{"formula": "tetragonal WRu2Ni", "sg": "#123", "case": "Ni(W)^{0} defect, 32-atom supercell, elemental reference states", "xc": "hybrid DFT (HSE06)", "remark": "doubtful: it includes the strain energy of another functional's geometry", "formation energy [eV]": 1.7}
{"formula": "wurtz-stannite Ag2CdSnS4", "xc": "hybrid DFT (HSE06)", "calculated band gap [eV]": 1.5}
{"formula": "cubic TaCoCuAl(110) surface", "sg": "#216", "case": "thickness t = 4.2 Å", "xc": "WC", "remark": "doubtful: it includes the strain energy of another functional's geometry", "surface energy [J/m2]": 2.5}
{"formula": "tetragonal Hf3Ti3C2N4", "sg": "#99", "case": "Se(N) defect (site 3 of 4), substituted fraction x = 1/16", "xc": "SevenNet-0 (machine-learned potential)", "substitution energy [eV]": 3.7}
{"formula": "Mg5AgSn4", "sg": "P4/mmm", "case": "(110) surface, 4.7 Å film", "xc": "PET-OMAD-S (machine-learned potential)", "surface energy [J/m2]": 0.6}
{"formula": "tetragonal MgSc3Ru2(110) surface", "sg": "#123", "case": "thickness t = 6.8 Å", "xc": "r²SCAN+D3(BJ)-ATM", "work function [eV]": 3.9}
{"formula": "monoclinic Zn2Al3InSi2N8", "sg": "#5", "xc": "SG4", "remark": "doubtful", "hole mass (harmonic mean over directions) [m_e]": 0.863}
{"formula": "CuNiP", "sg": "F-43m", "case": "Zn substituting for Ni, 1 in 8", "xc": "optB88-vdW", "remark": "doubtful: it includes the strain energy of another functional's geometry", "substitution energy [eV]": 0.5}